Al5InSb6 in C222 was studied in DFT-PBEsol, where its modulus of rigidity (Hill average) equals 27.16 GPa, its Young's modulus E in the Hill approximation equals 69.37 GPa, its Poisson's ratio (Voigt–Reuss–Hill average) equals 0.277, its empirically predicted hardness HV equals 4.102 GPa and its longitudinal sound speed in the polycrystalline material equals 4.423 km s⁻¹.
Cd2ClI5Mn in Cm ([100] axis strained uniaxially by -3%) was studied in r2SCAN+rVV10, where its magnetic moment per atom equals 0.56 μB per atom.
La2Ge2Te in R-3m was studied in DFT (LDA), where its mean atomic volume equals 26.4 Å³ per atom.
CdMg3S2Te2 in Pm was studied in DFT-r2SCAN, where its formation energy from the elements equals -1.12 eV/atom.
Within DFT-r2SCAN, CuPt5 in Cmmm is found to have an a-axis length of 3.882 Å, a unit-cell parameter b of 11.71 Å, a c-axis lattice parameter of 3.883 Å, a ρ_calc of 19.55 g/cc and a mean nearest-neighbour distance of 2.716 Å.
Within RPA@r2SCAN, NSnTi2 in R-3m is found to have a formation energy from the elements of -1.05 eV/atom.
scheelite-type lutetium orthovanadate in I4_1/a (biaxially strained by -1% in the (110) plane) was studied in DFT-r2SCAN, where its c-axis lattice parameter equals 10.88 Å, its ρ_calc equals 7.168 g/cc, its mean nearest-neighbour distance equals 1.816 Å, its shortest bond length from V to its first coordination sphere equals 1.717 Å, its maximum first-shell V–neighbour separation r_max equals 1.728 Å and its strain perpendicular to the (110) plane equals 0.969 %. In the lab, unstrained LuVO4 (zircon type, I41/amd) shows a density of 6.23 g/cm³.
WNbSi2 in P4mm was studied in DFT-HSE06, where its calculated band-gap energy equals 0.00 eV.
Ba4SbICl4 in Cm (+1.5% uniaxial strain along [010], other dimensions held) was studied in DFT-PBEsol, where its static relative permittivity equals 10.2.
Within DFT-HSE06, LaMo2N6Y in Pm is found to have an average distance between Y and its 6 nearest neighbours of 2.396 Å and an average distance between La and its 6 nearest neighbours of 2.473 Å.
Within DFT-HSE06, HfMnPdRh in F-43m is found to have a formation energy from the elements of -0.83 eV/atom.
As2BrClSr4 in P2/m (biaxially strained by +2% in the (100) plane) was studied in DFT-r2SCAN, where its frequency of the lowest Γ-point optical mode (negative values denote imaginary frequencies) equals 46.10 cm-1, its mean high-frequency relative permittivity equals 5.022 and its directionally averaged long-wavelength refractive index equals 2.241.
Cu2LiS4V in P-42m was studied in DFT (LDA) (remark: doubtful), where its mean high-frequency relative permittivity equals 6.021 and its directionally averaged long-wavelength refractive index equals 2.454.
Within DFT-r2SCAN, B3As2Sb in Imm2 (-2.4% biaxial strain in the (010) plane) (remark: without LO-TO splitting) is found to have a top zone-centre optical mode of 719 cm-1.
Br2ClIn in Cm was studied in MACE-MPA-0+D3(BJ) (machine-learned potential), where its mean atomic volume equals 30.0 Å³ per atom.
Within DFT-r2SCAN, Li2NbO6Ta in Amm2 (biaxially strained by +0.5% in the (001) plane) is found to have a calculated minimum direct band gap of 3.976 eV.
Ge3S2Sn2Te3 in Cm was studied in PET-MAD-S 1.6 (machine-learned potential), where its formation energy from the elements equals -0.17 eV/atom.
Within r2SCAN+rVV10, AlCoIrTi in F-43m (at a pressure of 16 GPa) is found to have a magnetic moment per atom of 0.25 μB per atom.
Br5ClNa2Th in Cm was studied in HSE06+D3(BJ), where its calculated band-gap energy equals 5.54 eV.
BeCu2GeSeTe3 in P1 was studied in DFT-PBEsol, where its formation energy from the elements equals -0.18 eV/atom.
Within HSEsol, AsMnSe4 in P-1 is found to have a magnetic moment per atom of 0.40 μB per atom.
BeNaP in P6_3/mmc was studied in DFT-r2SCAN, where its mean high-frequency relative permittivity equals 6.527 and its directionally averaged long-wavelength refractive index equals 2.555.
Within DFT-HSE06, AlAs2Ga2InSb2 in Cm ([001] axis strained uniaxially by -1%) (remark: without LO-TO splitting) is found to have a top zone-centre optical mode of 344 cm-1.
Within DFT-r2SCAN, AlInN3Sc in P3m1 ([1-100] axis strained uniaxially by -1.5%) is found to have a frequency of the lowest Γ-point optical mode (negative values denote imaginary frequencies) of 134.2 cm-1, a lattice thermal conductivity (κxx + κyy + κzz)/3 at room temperature of 9.479 W/m·K, a κL perpendicular to c at room temperature of 9.962 W/m·K, a phonon thermal conductivity along the c-axis at room temperature of 8.511 W/m·K and a mean κ_lat of the monoisotopic crystal at room temperature of 9.484 W/m·K.
Pd3Zr in Pm-3m was studied in WC, where its electronic DOS in a window of about ±0.2 eV centered on the Fermi energy equals 0.412 states/eV per atom and its mean Fermi velocity ⟨vF⟩ equals 2.565 10⁵ m/s.
CTa2Zn in R-3m was studied in DFT-r2SCAN, where its formation energy from the elements equals -0.44 eV/atom.
ZnS in R3m (+3% biaxial strain in the (0001) plane) was studied in DFT-r2SCAN, where its strain energy equals 16.81 meV per atom and its mean biaxial stress (tension positive) equals 4.397 GPa.
Al2Sc3Zn in P4/mmm was studied in MACE-MPA-0 (machine-learned potential), where its C44 equals 78.18 GPa, its Poisson's ratio (Voigt–Reuss–Hill average) equals 0.240, its longitudinal sound speed in the polycrystalline material equals 6.109 km s⁻¹, its speed of sound (shear waves, polycrystal) equals 3.571 km s⁻¹ and its Debye temperature derived from elastic moduli equals 440.1 K.
Within r2SCAN+SOC, AgAuSn8 in C222 (remark: doubtful: the cell and its end members may not have kept one structure) is found to have a mixing energy relative to AuSn4 and AgSn4 in the Ccce structure of 1.687 meV per atom.
Within DFT-r2SCAN, Ba3CoN2O in P4/mmm (remark: without LO-TO splitting) is found to have a top zone-centre optical mode of 719 cm-1.
Br6Cu2Ru in R-3 was studied in rVV10, where its compression modulus equals 30 GPa.
PdTe5 in Cmmm (at a pressure of 1.5 GPa) was studied in DFT (LDA), where its mean atomic volume equals 27.6 Å³ per atom.